Simulation summary

Calculations on NaClF2 (R-3m) with rSCAN (remark: doubtful: it includes the strain energy of another functional's geometry) yield a formation energy of -1.72 eV/atom.

Calculations on Cd6ZnS7 (R3m) with HSE06 yield a formation energy of -0.80 eV/atom.

Calculations on K2FeGeTe4 (I-42m) with PET-OMat-S (machine-learned potential) yield a formation energy of -0.44 eV/atom.

Calculations on ordered In0.25Ga0.25Al0.5P (Amm2) with PBEsol yield a formation energy of -0.42 eV/atom.

Calculations on ordered Cd0.6Zn0.4Se0.6Te0.4 (Cm) with PBEsol yield a formation energy of -0.50 eV/atom.

With PET-MAD-S 1.6 (machine-learned potential), we obtain for LiC2S2 (C2/m) a formation energy of -0.17 eV/atom.

With HSE06, we obtain for BiMoN3 (Pmc21) (remark: doubtful: two programs disagree under PBEsol) a formation energy of 0.30 eV/atom.

Calculations on PbLa2TiO6 (R-3) with PBEsol yield a formation energy of -2.85 eV/atom.

With HSE06, we obtain for Fr2MnCl6 (Fm-3m) a formation energy of -1.53 eV/atom.

With r2SCAN, we obtain for ordered FeSn0.5Si1.5 (I4mm) a formation energy of 0.04 eV/atom.

Calculations on Nb2WTaC4 (Cm) with PBEsol yield a formation energy of -0.22 eV/atom.

With PET-OMAD-S (machine-learned potential), we obtain for Ag2Si (Immm) a formation energy of 0.17 eV/atom.

Calculations on Zn4Cu2Ga (I4/mmm) with PET-OMat-S (machine-learned potential) yield a formation energy of 0.03 eV/atom.

With LDA, we obtain for Na2PbSnCl6 (R3) a formation energy of -1.51 eV/atom.

With r2SCAN, we obtain for SrIn5 (F-43m) a formation energy of -0.23 eV/atom.

Calculations on Pd7In (I4/mmm) with HSE06 yield a formation energy of -0.33 eV/atom.

With PBEsol, we obtain for Nb4Mo3Ni (Pmmm) a formation energy of -0.09 eV/atom.

With rev-vdW-DF2, we obtain for Zn2SnGeO6 (R3) (remark: doubtful: it includes the strain energy of another functional's geometry) a formation energy of -1.69 eV/atom.

Calculations on SnHfO3 (R-3c) with MACE-MPA-0 (machine-learned potential) yield a formation energy of -2.64 eV/atom.

With PBEsol+D3(BJ), we obtain for Cs2BaZn2Se3S (Cm) (remark: doubtful: it includes the strain energy of another functional's geometry) a formation energy of -1.19 eV/atom.

Calculations on W2CuNi (P4/mmm) with WC yield a formation energy of 0.23 eV/atom.

Calculations on ordered Mg0.25Hg0.5Zn0.25S (I-42m) with LDA yield a formation energy of -0.72 eV/atom.

With LDA, we obtain for Zr3PdCu2Al3 (P-62m) a formation energy of -0.61 eV/atom.

With MACE-MPA-0 (machine-learned potential), we obtain for TaW3 (Cmcm) a formation energy of -0.08 eV/atom.